Calculated properties

* SF6 adsorbed on TiN(111), with a full layer of O in the places of the next N, coverage 1.08 per nm², intact: rev-vdW-DF2 (remark: not checked against measurements; an idealized termination; at best metastable, as a reacted form is lower in r2SCAN+rVV10) adsorption energy, defined as E(adsorbate/surface) − E(surface) − E(free adsorbate) -0.20 eV